According to r2SCAN meta-GGA, Ru2CrSi [Fm-3m] has a bulk modulus B of 273 GPa.

At the r2SCAN meta-GGA level, Sc<sub>5</sub>LiS<sub>8</sub> [F-43m] shows an electric field gradient V<sub>zz</sub> at Li of 0.00 ×10²¹ V/m².

At the r2SCAN+U level, NiPbTeO<sub>6</sub> [P-31c] shows an energy above the convex hull of 86 meV per atom, a theoretical density of 7.57 g/cm3 and a formation energy with SOC of -1.047 eV/atom.

At the r2SCAN meta-GGA level, Ga<sub>2</sub>CoSc<sub>5</sub> [Pbam] shows a d ln M/d ln V of 1.67 and a bulk modulus of 76.6 GPa.

According to r2SCAN meta-GGA, SrCaGe2 [Pmc21] has a worst-axis ρ<sub>0λ</sub> of 60.2 ×10⁻¹⁶ Ω m².

At the r2SCAN meta-GGA level, PbPdCa [Pnma] shows a number of electrons in occupied 4d states per Pd atom of 9.5, an occupied Pd 4d band center relative to the Fermi level of -2.94 eV, a number of electrons in occupied 6s states per Pb atom of 1.7, an occupied Pb 6s band center relative to the Fermi level of -8.89 eV, a number of electrons in occupied 6p states per Pb atom of 3.2 and an occupied Pb 6p band center relative to the Fermi level of -2.35 eV.

At the r2SCAN+U level, FeAsO4 [P3121] shows a magnetic moment of 0.00 μB per atom.

At the r2SCAN meta-GGA level, ZrLiCsS<sub>3</sub> [Cmcm] shows a hole mass along the a-axis of 0.32 m_e, a hole effective mass along c of 0.74 m_e and a hole effective mass along the b axis of 11 m_e.

At the r2SCAN meta-GGA level, Ni<sub>9</sub>Mg<sub>2</sub>Ce [R-3m] shows a d ln M/d ln V of 2.25 and a bulk modulus of 148 GPa.

According to r2SCAN+rVV10, Mo<sub>2</sub>V<sub>2</sub>O<sub>11</sub> [R-3m] has a pressure coefficient of the band gap dE_g/dP of 9.0 meV/GPa, a calculated bandgap volume deformation potential α<sub>V</sub> of -0.46 eV, a calculated volume deformation potential of the minimum direct band gap of -0.58 eV and a bulk modulus of 51.3 GPa.

According to r2SCAN meta-GGA, Ir<sub>2</sub>Ni<sub>3</sub>Sr [Cmcm] has an average Bader volume of Sr of 18.4 Å³, an average Bader volume of Ni of 13.9 Å³ and an average Bader volume of Ir of 20.4 Å³.

According to r2SCAN+rVV10, C<sub>8</sub>H<sub>13</sub>NO<sub>2</sub> [P2<sub>1</sub>] has a 11 component of the elastic stiffness tensor in Voigt notation of 24.3 GPa, a 12 component of the elastic stiffness tensor in Voigt notation of 5.0 GPa, a 13 component of the elastic stiffness tensor in Voigt notation of 8.4 GPa, a 22 component of the elastic stiffness tensor in Voigt notation of 25.0 GPa, a 23 component of the elastic stiffness tensor in Voigt notation of 6.7 GPa and a 33 component of the elastic stiffness tensor in Voigt notation of 13.6 GPa.

At the r2SCAN+rVV10 level, PdSnTe3 [C2/m] shows a bulk modulus B of 25 GPa.

According to r2SCAN+U, Fe<sub>22</sub>Ca<sub>2</sub>O<sub>33</sub> [P1] has a formation enthalpy of -1.78 eV/atom.

At the r2SCAN+rVV10 level, AgRb<sub>2</sub>BrCl<sub>3</sub> [Amm2] shows a Néel temperature of 68 K, a mean-field transition temperature T<sub>MF</sub> of 112 K, an asymptotic Curie temperature of -112 K, a total magnon bandwidth W<sub>mag</sub> of 59 meV, a maximum spin-wave velocity of 47 km/s and a slowest magnon speed of 7.9 km/s.

At the r2SCAN meta-GGA level, PtPd<sub>6</sub>Ni [P4/mmm] shows a colour parameter L* of 88, an a* (CIELAB colour) of 2, a b* of 4 and a metric chroma C*<sub>ab</sub> of 5.

According to r2SCAN meta-GGA, MgZn2In [P4/mmm] has a shortest Mg–Zn bond length of 2.95 Å and a shortest Zn–In bond length of 2.95 Å.

According to r2SCAN+rVV10, BiIn<sub>4</sub>Te<sub>2</sub> [I4<sub>1</sub>/amd] has a worst-axis ρ<sub>0λ</sub> of 27.0 ×10⁻¹⁶ Ω m².

According to r2SCAN meta-GGA, ordered Na<sub>0.2</sub>Li<sub>0.8</sub>Cl [C2/m] has an electron mass 12° off the c-axis of 0.47 m_e and an electron effective mass perpendicular to that direction of 0.48 m_e.

According to r2SCAN meta-GGA, Cs3Rb2KF6 [C2/m] has an average Bader volume of Cs of 34.8 Å³, an average Bader volume of Rb of 26.6 Å³, an average Bader volume of K of 20.8 Å³ and an average Bader volume of F of 18.3 Å³.

At the r2SCAN meta-GGA level, ZnRuLa<sub>2</sub> [Amm2] shows a reflectivity for light of wavelength 450 nm of 56 %, a reflectivity for light of wavelength 550 nm of 55 %, a reflectivity for light of wavelength 633 nm of 58 % and a reflectivity for light of wavelength 650 nm of 58 %.

According to r2SCAN meta-GGA, Ag<sub>3</sub>K<sub>7</sub>O<sub>8</sub> [P1] has a Bader partial charge averaged over K sites of 0.82 e, a Bader partial charge averaged over Ag sites of 1.01 e and a Bader partial charge averaged over O sites of -1.10 e.

At the r2SCAN meta-GGA level, BiGaAu<sub>4</sub> [C2/m] shows a DOS at E<sub>F</sub> of 0.30 per eV per atom.

According to r2SCAN meta-GGA, AuCo<sub>4</sub>Zr [F-43m] has a Zr 4d contribution to N(E<sub>F</sub>) in states per eV per Zr atom of 0.69, a Co 3d contribution to N(E<sub>F</sub>) in states per eV per Co atom of 1.13 and an Au 5d contribution to N(E<sub>F</sub>) in states per eV per Au atom of 0.12.

At the r2SCAN meta-GGA level, Ga<sub>5</sub>Pt<sub>4</sub>Y<sub>2</sub> [Fmmm] shows a bare Drude plasma energy of 3.45 eV, a lowest unscreened intraband plasma energy over electric-field directions of 2.96 eV, an energy of the lowest plasmon mode of 14.63 eV, a solar absorptance α<sub>s</sub> (opaque) of 43 %, a visible light transmittance of a 10 nm film of 28 % and a hyperbolic window width of 0.00 eV.

According to r2SCAN meta-GGA, ordered Sr<sub>0.5</sub>Ca<sub>0.5</sub>PtGa<sub>2</sub> [Amm2] has an interband part of Im ε(ω) at a photon energy of 0.5 eV of 45, an interband part of Im ε(ω) at a photon energy of 0.75 eV of 43, an interband part of Im ε(ω) at a photon energy of 1 eV of 28, an interband part of Im ε(ω) at a photon energy of 1.25 eV of 21, an interband part of Im ε(ω) at a photon energy of 1.5 eV of 23 and an interband part of Im ε(ω) at a photon energy of 2 eV of 15.

According to r2SCAN+U, CrK<sub>2</sub>CsO<sub>4</sub> [I-42m] has a N<sub>V</sub> (300 K) of 6.1e+20 per cm³, a ΔE to next VB (same spin) of 2.32 eV and a ΔE to VB top of opposite spin of 2.39 eV.

According to r2SCAN meta-GGA, Mg4Ga2Al [P-1] has a free-carrier plasma frequency of 5.77 eV, a root mean square (RMS) electron velocity on the Fermi surface of 8.52 ×10⁵ m/s, a resistivity–mean free path product (ρλ) of 13.6 ×10⁻¹⁶ Ω m², a plasma frequency along the direction where it is lowest of 4.65 eV, a maximum Drude plasma frequency of 6.50 eV and a product of resistivity and electron mean free path along the most favourable axis of 11.2 ×10⁻¹⁶ Ω m².

According to r2SCAN meta-GGA, Ti<sub>3</sub>Sr<sub>2</sub>O<sub>8</sub> [C2/m] has a m<sub>e</sub>* of 2.70 m_e.

According to r2SCAN+rVV10 shifted to the HSE06 gap, cesium thiocyanate (CsSCN) [Pnma] has a direct absorption edge (α = 1 μm⁻¹) of 5.45 eV, a calculated absorption onset relative to the band gap of 0.00 eV, a direct absorption edge (α = 10 μm⁻¹) of 5.50 eV, a direct-transition absorption coefficient α(589 nm) of 0.00 per μm and an ideal solar cell efficiency η (thickness L = 0.5 μm, direct absorption) of 0.0 %.

At the r2SCAN meta-GGA level, NiTbC<sub>2</sub> [Amm2] shows an electric field gradient V<sub>zz</sub> at Ni of -0.97 ×10²¹ V/m², an asymmetry parameter η of the Ni EFG tensor of 0.98, an absolute value of eQV_zz/h at the nickel nucleus of 3.79 MHz, a highest pure quadrupole resonance frequency of nickel of 2.18 MHz, an electric field gradient V<sub>zz</sub> at C of -2.89 ×10²¹ V/m² and an asymmetry parameter η of the C EFG tensor of 0.28.

At the r2SCAN meta-GGA level, Sn<sub>2</sub>Ti<sub>5</sub>C<sub>3</sub> [R-3m] shows a reflectivity for light of wavelength 450 nm of 47 %, a reflectivity for light of wavelength 550 nm of 47 %, a reflectivity for light of wavelength 633 nm of 47 % and a reflectivity for light of wavelength 650 nm of 48 %.